First-principles data

MgPt5Pd2 intermetallic [I4/mmm] was studied in MACE-MPA-0 (machine-learned potential), where its elastic stiffness constant C44 equals 91.82 GPa, its ν_VRH equals 0.334, its longitudinal sound velocity vl (polycrystalline) equals 4.146 km/s, its transverse sound velocity vt of the polycrystalline aggregate equals 2.068 km/s and its Debye temperature ΘD from the average sound velocity equals 277.6 K.
Pt5Au intermetallic [P-62m] was studied in EAM (force field), where its elastic stiffness constant C44 equals 35.11 GPa, its ν_VRH equals 0.406, its longitudinal sound velocity vl (polycrystalline) equals 3.936 km/s, its transverse sound velocity vt of the polycrystalline aggregate equals 1.564 km/s and its Debye temperature ΘD from the average sound velocity equals 211.7 K.
the strontium lead sulfide Sr5PbS6 [P-31m] was studied in PET-MAD-S 1.6 (machine-learned potential), where its elastic stiffness constant C44 equals 33.22 GPa, its ν_VRH equals 0.250, its longitudinal sound velocity vl (polycrystalline) equals 4.699 km/s, its transverse sound velocity vt of the polycrystalline aggregate equals 2.714 km/s and its Debye temperature ΘD from the average sound velocity equals 296.6 K.
Within PET-OMat-S (machine-learned potential), the rubidium thallium zinc antimonide RbTlZn2Sb2 [P-3m1] is found to have an elastic stiffness constant C44 of 11.08 GPa, a ν_VRH of 0.222, a longitudinal sound velocity vl (polycrystalline) of 2.800 km/s, a transverse sound velocity vt of the polycrystalline aggregate of 1.673 km/s and a Debye temperature ΘD from the average sound velocity of 172.2 K.
Within r²SCAN, LaAgZn2 intermetallic [Fm-3m] is found to have an elastic stiffness constant C44 of 11.02 GPa, a ν_VRH of 0.404, a longitudinal sound velocity vl (polycrystalline) of 3.371 km/s, a transverse sound velocity vt of the polycrystalline aggregate of 1.351 km/s and a Debye temperature ΘD from the average sound velocity of 165.9 K.
Within PET-OMat-S (machine-learned potential), FeZnRbCsH6 [P3m1] is found to have an elastic stiffness constant C44 of 5.68 GPa, a ν_VRH of 0.255, a longitudinal sound velocity vl (polycrystalline) of 3.451 km/s, a transverse sound velocity vt of the polycrystalline aggregate of 1.979 km/s and a Debye temperature ΘD from the average sound velocity of 263.1 K.
Within SevenNet-0 (machine-learned potential), Ir2Pt7 [P-31m] is found to have an elastic stiffness constant C44 of 43.02 GPa, a ν_VRH of 0.413, a longitudinal sound velocity vl (polycrystalline) of 3.926 km/s, a transverse sound velocity vt of the polycrystalline aggregate of 1.511 km/s and a Debye temperature ΘD from the average sound velocity of 204.6 K.
the barium nickel tin germanide BaNiSnGe2 [I4mm] was studied in SevenNet-l3i5 (machine-learned potential), where its elastic stiffness constant C44 equals 22.06 GPa, its ν_VRH equals 0.346, its longitudinal sound velocity vl (polycrystalline) equals 3.626 km/s, its transverse sound velocity vt of the polycrystalline aggregate equals 1.758 km/s and its Debye temperature ΘD from the average sound velocity equals 207.6 K.
CdHg3ZnTe5 [R3m] was studied in MACE-MPA-0+D3(BJ) (machine-learned potential), where its elastic stiffness constant C44 equals 11.02 GPa, its ν_VRH equals 0.356, its longitudinal sound velocity vl (polycrystalline) equals 2.892 km/s, its transverse sound velocity vt of the polycrystalline aggregate equals 1.368 km/s and its Debye temperature ΘD from the average sound velocity equals 141.6 K.
ordered LiCdP0.5Sb0.5 [R3m] was studied in r²SCAN, where its elastic stiffness constant C44 equals 29.92 GPa, its ν_VRH equals 0.244, its longitudinal sound velocity vl (polycrystalline) equals 4.251 km/s, its transverse sound velocity vt of the polycrystalline aggregate equals 2.472 km/s and its Debye temperature ΘD from the average sound velocity equals 292.4 K.
Fe7Mn3 [P3m1] was studied in MEAM (force field), where its elastic stiffness constant C44 equals 34.40 GPa, its ν_VRH equals 0.381, its longitudinal sound velocity vl (polycrystalline) equals 5.305 km/s, its transverse sound velocity vt of the polycrystalline aggregate equals 2.329 km/s and its Debye temperature ΘD from the average sound velocity equals 342.5 K.
Within MACE-MPA-0 (machine-learned potential), Sc2Ni9Ga intermetallic [P4/mmm] is found to have an elastic stiffness constant C44 of 94.82 GPa, a ν_VRH of 0.302, a longitudinal sound velocity vl (polycrystalline) of 5.723 km/s, a transverse sound velocity vt of the polycrystalline aggregate of 3.050 km/s and a Debye temperature ΘD from the average sound velocity of 438.7 K.